Calculated properties

[r2SCAN with half a core hole] InGaZnO4 (amorphous, low density, 5.53 g/cm³), O atom (of a hydroxyl; neighbours Ga at 1.90 Å (which has 5 O), Zn at 2.10 Å (4 O), Zn at 2.13 Å (4 O); H at 0.993 Å; 0.99 Å from the defect) at interstitial H (charge +1; as a hydroxyl; nearest metals Ga at 2.3 Å, Zn at 2.4 Å, Zn at 2.5 Å, Zn at 2.5 Å and Ga at 2.9 Å), convolved with a 1 eV broadening function, energies calibrated on the observed peak of ZnO (remark: such values missed their lab check; a learned potential made the glass): O K-edge absorption onset at a cross section of 0.25 Mb = 534.95 eV, O K-edge XAS intensity-weighted average energy (IWAE, 528–548 eV) = 540.33 eV, O K-edge absorption peak energy (single peak) = 539.2 eV